Relaxed structures from a DFT study of F at the coincidence interface of Ru(0001) with Si-terminated 3C-SiC(111)

They can include metastable forms and reference structures, such as a clean host or a free molecule. Learned potentials proposed many of the starting structures, and made any amorphous part.

A slab (C36FRu84Si36, net moment 8.7 μB), relaxed in r2SCAN with the first 30 atoms held:
157
Lattice="8.1126 4.6838 0 -8.1126 4.6838 0 0 0 35.72" pbc="T T F"
Si 0.049 0.054 14.022
Si -2.673 1.611 14.022
Si 2.736 1.611 14.022
Si -5.365 3.158 14.022
Si 0.044 3.159 14.022
Si 5.453 3.158 14.022
Si -2.655 4.737 14.022
Si 2.754 4.737 14.022
Si 0.032 6.295 14.022
C 0.943 1.608 14.496
C -1.761 6.291 14.496
C 3.647 6.291 14.496
C -1.761 3.169 14.671
C 3.648 3.169 14.671
C -4.466 4.73 14.707
C 0.943 4.73 14.707
C 6.351 4.73 14.707
C 0.943 7.853 14.671
Ru -1.768 1.61 16.535
Ru -5.817 3.943 16.535
Ru -0.408 3.943 16.535
Ru 5 3.943 16.535
Ru -3.108 3.953 16.535
Ru 2.301 3.953 16.535
Ru -4.472 6.295 16.535
Ru 0.937 6.294 16.535
Ru -0.404 8.637 16.535
Ru 0.943 1.608 16.589
Ru -1.761 6.291 16.589
Ru 3.647 6.291 16.589
Si 0.041 0.045 6.496
Si -2.661 1.607 6.496
Si 2.747 1.608 6.496
Si -5.367 3.17 6.496
Si 0.041 3.17 6.496
Si 5.45 3.17 6.496
Si -2.663 4.729 6.496
Si 2.745 4.729 6.496
Si 0.043 6.291 6.496
C 0.943 1.608 7.087
C -1.761 3.169 7.092
C 3.647 3.169 7.092
C -4.465 4.73 7.093
C 0.943 4.73 7.093
C 6.352 4.73 7.093
C -1.761 6.292 7.087
C 3.647 6.291 7.087
C 0.943 7.853 7.092
Si 0.943 1.608 8.992
Si -1.761 3.169 8.998
Si 3.647 3.169 8.998
Si -4.465 4.73 8.999
Si 0.943 4.73 8.999
Si 6.352 4.73 8.999
Si -1.761 6.292 8.992
Si 3.647 6.291 8.992
Si 0.943 7.853 8.998
C -0.856 1.608 9.605
C -3.565 3.165 9.605
C 1.843 3.165 9.606
C -6.27 4.733 9.606
C -0.862 4.734 9.606
C 4.546 4.733 9.606
C -3.56 6.292 9.606
C 1.849 6.292 9.605
C -0.861 7.849 9.605
Si -0.856 1.608 11.506
Si -3.565 3.166 11.505
Si 1.843 3.166 11.506
Si -6.27 4.733 11.506
Si -0.862 4.733 11.506
Si 4.547 4.733 11.506
Si -3.56 6.292 11.506
Si 1.848 6.292 11.506
Si -0.861 7.849 11.506
C 0.032 0.034 12.114
C -2.647 1.605 12.114
C 2.761 1.605 12.114
C -5.372 3.183 12.114
C 0.036 3.184 12.114
C 5.444 3.183 12.114
C -2.672 4.718 12.114
C 2.736 4.718 12.114
C 0.057 6.289 12.114
Ru -3.104 2.396 18.617
Ru -0.419 2.393 18.618
Ru 2.304 2.396 18.617
Ru -7.167 4.719 18.619
Ru -4.465 4.731 18.62
Ru -1.758 4.719 18.616
Ru 0.944 4.731 18.62
Ru 3.651 4.719 18.619
Ru 6.352 4.731 18.62
Ru -3.124 7.077 18.618
Ru -0.399 7.08 18.617
Ru 2.285 7.077 18.618
Ru -1.76 1.607 20.745
Ru -5.818 3.949 20.747
Ru -3.113 3.95 20.746
Ru -0.409 3.949 20.747
Ru 2.296 3.949 20.746
Ru 4.999 3.95 20.747
Ru -4.465 6.293 20.744
Ru 0.946 6.293 20.744
Ru -0.409 8.634 20.746
Ru 0.944 1.608 20.76
Ru -1.761 6.292 20.76
Ru 3.646 6.292 20.76
Ru -3.111 2.39 22.89
Ru -0.411 2.391 22.89
Ru 2.299 2.389 22.889
Ru -7.17 4.727 22.89
Ru -4.465 4.73 22.896
Ru -1.761 4.727 22.883
Ru 0.943 4.73 22.896
Ru 3.647 4.727 22.89
Ru 6.351 4.731 22.895
Ru -3.115 7.074 22.89
Ru -0.406 7.074 22.89
Ru 2.292 7.074 22.889
Ru -1.76 1.61 25.024
Ru 0.941 1.611 25.027
Ru -3.113 3.949 25.027
Ru -0.408 3.949 25.027
Ru 5.001 3.946 25.028
Ru -5.812 3.95 25.027
Ru 2.292 3.95 25.027
Ru -4.464 6.292 25.024
Ru -1.76 6.292 25.027
Ru 0.943 6.292 25.023
Ru 3.651 6.295 25.026
Ru -0.409 8.629 25.027
Ru -1.759 4.731 27.136
Ru -3.117 2.392 27.171
Ru -0.4 2.393 27.171
Ru 2.3 2.389 27.163
Ru -7.167 4.732 27.16
Ru -4.463 4.725 27.173
Ru 0.946 4.726 27.173
Ru 3.649 4.732 27.16
Ru 6.355 4.735 27.166
Ru -3.105 7.078 27.171
Ru -0.412 7.077 27.171
Ru 2.296 7.073 27.163
Ru -1.758 1.568 29.201
Ru 0.945 1.594 29.209
Ru -5.827 3.958 29.207
Ru -3.106 3.955 29.219
Ru -0.412 3.956 29.218
Ru 2.31 3.958 29.207
Ru 4.989 3.958 29.207
Ru -4.498 6.315 29.202
Ru -1.758 6.286 29.221
Ru 0.982 6.314 29.202
Ru 3.65 6.278 29.209
Ru -0.393 8.64 29.207
F -1.76 4.719 30.841
